First-principles data

Crystal & Space group & System & Method & Result \\
\hline
trigonal Bi$_2$Sb$_4$Te$_9$ & #164 & -3% isotropic strain within the (0001) plane & PBE+D3(BJ) & energy relative to the unstrained cell 12.50 meV/atom; mean in-plane stress, positive in tension -2.037 GPa \\
rhombohedral SnSi$_6$C$_7$ & #160 & +3% axial strain along [11$\bar{2}$0] at fixed cross-section & PET-MAD-S 1.6 (machine-learned potential) & energy relative to the unstrained cell 12.62 meV/atom; uniaxial stress, positive in tension 11.89 GPa \\